Simulation summary

Zr3Si5C8 (P3m1, No. 156), uniaxial strain ε = +1% along [0001]; DFT-r2SCAN; mh* (harmonic average over directions) 0.388 m_0
L12 Fe3Ni (Pm-3m, No. 221); EAM (force field) (remark: doubtful: the cell is unstable against strain in DFT); bulk modulus B0 127 GPa